According to HSE06-D3(BJ)//r²SCAN+rVV10, the reaction O-[C5H15N2Si]* + MoCl5 → O-MoCl4* + [C5H15N2Si]Cl at a full inhibitor layer of tris(dimethylamino)(methyl)silane (bound by SiMe(NMe2)3 + H* → SiC5H15N2* + C2H7N; 1.4 per nm²) on OH-terminated amorphous SiO<sub>2</sub> (4.1 OH nm⁻²) (1.45 nm² cell) (remark: not checked against measurements; its electronic state is in doubt; one patch of a glass that a learned potential made; the slab has a lower form) has a transition-state energy (relative to the separated reactants) of 1.22 eV.

According to r²SCAN+rVV10, the reaction Ru(tmm)(CO)3 → Ru(tmm)(CO)2* + CO (Ru(tmm)(CO)3 = tricarbonyl(trimethylenemethane)ruthenium) at a full inhibitor layer of acetic acid (bound by AcOH + OH* → C2H3O2* + H2O; 5.4 per nm²) on OH-terminated amorphous Al<sub>2</sub>O<sub>3</sub> (7.2 OH nm⁻²) (1.11 nm² cell) (remark: not checked against measurements; a higher saddle may lie on the way; a surface atom is drawn up, over an unknown barrier; an unconfirmed saddle; one patch of a glass that a learned potential made; the reference layer relaxed to a lower form; the slab has a lower form) has a transition-state energy (relative to the separated reactants) of 2.51 eV, an activation barrier (from the adsorbed state) of 3.06 eV and a shift of the transition-state energy by the inhibitor (inhibited less uninhibited surface, each at its best site) of 1.72 eV.

According to r²SCAN on r²SCAN+rVV10 geometries, the reaction Si-N + H2 → Si-H + H-N of one molecule with one Si-N bond in Si<sub>3</sub>N<sub>4</sub> (amorphous) (at one 1.74 Å bond picked as typical, with the attacked Si bonded to 4 N, and the leaving N to 3 Si at angles of 109° and 130° to the bond) (remark: barely checked against measurements; a learned potential made the glass; probably about 0.2 eV too low, to judge by coupled cluster on molecules; the attacked bond doesn't fully break) has a transition-state energy (relative to the free gas and the empty glass) of 2.31 eV and an activation barrier (from the molecule's lowest state beside the bond) of 1.51 eV.

According to optB88-vdW//r²SCAN+rVV10, the reaction O-H* + Ru(tmm)(CO)3 → O-Ru(CO)3(tmm·H)* (Ru(tmm)(CO)3 = tricarbonyl(trimethylenemethane)ruthenium) at a full inhibitor layer of (dimethylamino)trimethylsilane (bound by SiMe3(NMe2) + H* → SiC3H9* + C2H7N; 2.5 per nm²), less one molecule per cell, on OH-terminated amorphous HfO<sub>2</sub> (6.7 OH nm⁻²) (1.19 nm² cell) (remark: not checked against measurements; one patch of a glass that a learned potential made) has a transition-state energy (relative to the separated reactants) of 0.90 eV, an activation barrier (from the adsorbed state) of 1.86 eV, a shift of the transition-state energy by the inhibitor (inhibited less uninhibited surface, each at its best site) of 0.64 eV and a reaction energy (from the separated reactants to the adsorbed products) of -0.36 eV.

At the r²SCAN+rVV10 level, the reaction [C11H19O2]* + Ru(tmm)(CO)3 → [C11H19O2]Ru(tmm)(CO)2* + CO (Ru(tmm)(CO)3 = tricarbonyl(trimethylenemethane)ruthenium) at a full inhibitor layer of 2,2,6,6-tetramethyl-3,5-heptanedione (enol) (bound by Hthd → C11H19O2* + ½ H2; 1.3 per nm²) on pristine Cu(111) (1.48 nm² cell) (remark: not checked against measurements; from a constrained structure, not a true saddle) shows a transition-state energy (relative to the separated reactants) of 1.36 eV and an activation barrier (from the adsorbed state) of 2.05 eV.

According to optB88-vdW//r²SCAN+rVV10, the reaction O-H* + Ru(EtCp)2 → O-Ru(EtCp)* + EtCpH (Ru(EtCp)2 = bis(ethylcyclopentadienyl)ruthenium) at a full inhibitor layer of ethanol (bound by EtOH + OH* → C2H5O* + H2O; 4.1 per nm²), less one molecule per cell, on OH-terminated amorphous TiO<sub>2</sub> (4.1 OH nm⁻²) (1.46 nm² cell) (remark: not checked against measurements; an unconfirmed saddle; one patch of a glass that a learned potential made) has a transition-state energy (relative to the separated reactants) of 1.09 eV, an activation barrier (from the adsorbed state) of 2.10 eV and a shift of the transition-state energy by the inhibitor (inhibited less uninhibited surface, each at its best site) of 1.06 eV.

At the optB88-vdW//r²SCAN+rVV10 level, the reaction MoCl5 → MoCl4* + Cl* at a full inhibitor layer of 1-hexyne (bound by BuCCH → C6H9* + ½ H2; 5.4 per nm²), less one molecule per cell, on pristine W(110) (1.48 nm² cell) (remark: not checked against measurements; an unconfirmed saddle; other bonds change too; the inhibitors move aside, over an unknown barrier; the top may be a constrained point on the way into the layer) shows a transition-state energy (relative to the separated reactants) of -0.69 eV and a shift of the transition-state energy by the inhibitor (inhibited less uninhibited surface, each at its best site) of 5.30 eV.

According to rev-vdW-DF2//r²SCAN+rVV10, the reaction Ru(EtCp)(dmpd) → C14H19Ru* + H* (by C-H scission; Ru(EtCp)(dmpd) = (2,4-dimethylpentadienyl)(ethylcyclopentadienyl)ruthenium) at a full inhibitor layer of trimethoxy(propyl)silane (bound by Si(nPr)(OMe)3 → SiC6H15O3* + ½ H2; 1.9 per nm²), less one molecule per cell, on pristine Ru(0001) (1.57 nm² cell) (remark: not checked against measurements) has a transition-state energy (relative to the separated reactants) of -0.69 eV, an activation barrier (from the adsorbed state) of 0.24 eV, a shift of the transition-state energy by the inhibitor (inhibited less uninhibited surface, each at its best site) of 0.47 eV and a reaction energy (from the separated reactants to the adsorbed products) of -1.31 eV.

At the HSE06-D3(BJ)//r²SCAN+rVV10 level, the reaction O-H* + Ru(tmm)(CO)3 → O-Ru(CO)3(tmm·H)* (Ru(tmm)(CO)3 = tricarbonyl(trimethylenemethane)ruthenium) at a full inhibitor layer of trimethoxy(propyl)silane (bound by Si(nPr)(OMe)3 + H* → SiC5H13O2* + CH4O; 2.0 per nm²) on a-WO<sub>3</sub> with 4.1 OH/nm² (W native oxide model) (1.46 nm² cell) (remark: not checked against measurements; a structure isn't fully relaxed; from a constrained structure, not a true saddle; one patch of a glass that a learned potential made; other bonds change too; the true top may be higher) shows a transition-state energy (relative to the separated reactants) of 0.76 eV, an activation barrier (from the adsorbed state) of 1.34 eV and a shift of the transition-state energy by the inhibitor (inhibited less uninhibited surface, each at its best site) of 0.58 eV.

At the rev-vdW-DF2//r²SCAN+rVV10 level, the reaction CoCp2 → Co(C5H5)* + C5H5* (CoCp2 = bis(cyclopentadienyl)cobalt) on bare Co(0001) (0.84 nm² cell) (remark: r2SCAN+rVV10 missed its lab check on barriers; from a constrained structure, not a true saddle) shows a transition-state energy (relative to the separated reactants) of -0.86 eV.

At the RPBE//r²SCAN+rVV10 level, the reaction O-Zr(NMe2)3* + O3 → O-Zr(NMe2)2(NMeCH2-OOOH)* (oxidant's insertion; following O-H* + Zr(NMe2)4 → O-Zr(NMe2)3* + HNMe2; the grafted Zr is bonded to two O of the surface) on hydroxylated m-ZrO<sub>2</sub>(-111) with 4.5 bridging OH groups per nm² (1.33 nm² cell) (remark: not checked against measurements; a higher saddle may lie on the way; a lower path may exist; one determinant describes ozone poorly) shows a transition-state energy (relative to the separated reactants) of -0.11 eV and a reverse barrier of 1.42 eV.

According to r²SCAN+rVV10, the reaction Si-O + H2O → Si-OH + H-O of one molecule with one Si-O bond in a-SiO_x with x = 1.5 (simulation cell: Si<sub>44</sub>O<sub>66</sub>) (at one 1.64 Å bond picked for a low transition state, with the attacked Si bonded to 3 O and 1 Si, and the leaving O to 2 Si at an angle of 141° to the bond) (remark: barely checked against measurements; the glass is a bond-switching model; probably about 0.2 eV too low, to judge by coupled cluster on molecules) has a transition-state energy (relative to the free gas and the empty glass) of 0.41 eV and an activation barrier (from the molecule's lowest state beside the bond) of 0.88 eV.

According to r²SCAN+rVV10, the reaction Si-N + HF → Si-F + H-N of one molecule with one Si-N bond in silicon-rich hydrogenated amorphous silicon nitride (SiN:H) with 13% H (modelled as Si52N56H16) (lowest found in a search over such bonds) (remark: barely checked against measurements; the glass is a bond-switching model; probably about 0.2 eV too low, to judge by coupled cluster on molecules; the molecule may have easier ways to react; the attacked bond doesn't fully break) has a transition-state energy (relative to the free gas and the empty glass) of -0.37 eV.

At the rev-vdW-DF2//r²SCAN+rVV10 level, the reaction Hf(NMe2)4 → C8H23HfN4* + H* (by C-H scission; Hf(NMe2)4 = tetrakis(dimethylamido)hafnium) at a full inhibitor layer of ethanol (bound by EtOH → C2H5O* + ½ H2; 5.9 per nm²), less one molecule per cell, on pristine Mo(110) (1.54 nm² cell) (remark: not checked against measurements; the reference layer relaxed to a lower form) shows a transition-state energy (relative to the separated reactants) of 0.78 eV, an activation barrier (from the adsorbed state) of 1.33 eV, a shift of the transition-state energy by the inhibitor (inhibited less uninhibited surface, each at its best site) of 3.60 eV and a reaction energy (from the separated reactants to the adsorbed products) of -0.22 eV.

According to r²SCAN+rVV10, the reaction [C6H4N3]* + Ru(EtCp)2 → EtCp* + [C6H4N3]Ru(EtCp)* (Ru(EtCp)2 = bis(ethylcyclopentadienyl)ruthenium) at a full inhibitor layer of benzotriazole (bound by benzotriazole → C6H4N3* + ½ H2; 5.0 per nm²) on bare TiN(100) (1.78 nm² cell) (remark: not checked against measurements; a surface atom is drawn up, over an unknown barrier; from a constrained structure, not a true saddle; its electronic state is in doubt) has a transition-state energy (relative to the separated reactants) of 12.15 eV and an activation barrier (from the adsorbed state) of 12.83 eV.

At the r²SCAN+rVV10 level, the reaction O-H* + MoCl5 → O-MoCl4* + HCl on Cu<sub>2</sub>O(100) with 5.6 bridging OH/nm² (model of native copper oxide) (1.43 nm² cell) (remark: this method missed its lab check on barriers; a lower path may exist) shows a transition-state energy (relative to the separated reactants) of -2.24 eV.